* Ca2SrN2 in #12: DFT-r2SCAN total magnetic moment per atom 0.00 μ_B/atom
* Cs3SbF6 in Fm-3m: DFT-PBE mean atomic volume 26.1 Å³ per atom
* Tc2VLiO6 in #146: DFT-r2SCAN formation enthalpy -2.00 eV/atom
* KOs(PO4)2 in C2/m: DFT-r2SCAN largest atomic magnetic moment 1.30 μ_B, magnetic polarization J 0.00 T, min(E_non-FM) − EFM -67 meV per magnetic atom